Simulation summary

Calculations on TlGaCr2O8 (thallium gallium chromium oxide) in C2/m with HSE yield a theoretical least direct gap of 3.51 eV.
Calculations on NaPbSbTe3 in Cc with HSE yield a theoretical least direct gap of 0.71 eV.
With r²SCAN, we obtain for ZnGaHfN3 (zinc gallium hafnium nitride) in R3m a theoretical least direct gap of 2.50 eV.
Calculations on K3VO4 in I-42m with HSE yield a theoretical least direct gap of 5.52 eV.
Calculations on Na2ZnSn2S6 (sodium zinc tin sulfide) in C2 with r2SCAN+rVV10 yield a theoretical least direct gap of 1.99 eV. Experimentally, Na2ZnSn2S6 (orthorhombic, Fdd2) has a band gap of 2.71 eV.
With HSE, we obtain for LiThGeF7 in P1 a theoretical least direct gap of 6.28 eV.
With HSE, we obtain for AgAuBr3Cl in Cc a theoretical least direct gap of 1.66 eV.
Calculations on KBiP2O7 in P21/c with r²SCAN yield a theoretical least direct gap of 5.06 eV.